Formula  Symmetry  Case  Theory  Remark  Shortest Ag-Ag distance (among the unstrained crystal's neighbours, at the highest stress) [Å]  Longest Ag-Ag distance (among the unstrained crystal's neighbours, at the highest stress) [Å]  Shortest Ag-Sn distance (among the unstrained crystal's neighbours, at the highest stress) [Å]  Longest Ag-Sn distance (among the unstrained crystal's neighbours, at the highest stress) [Å]
Ag3Sn  Pmmn  D0a, b < c < a, uniaxial tension along [001], other stresses relaxed  DFT-r2SCAN  past the first instability in r2SCAN  2.84  3.76  2.94  3.52